DFT results

formula  symmetry  functional  ⟨d⟩ from the B site to its 4 NNs [Å]
In3BP2Sb2  Pm  r²SCAN  2.043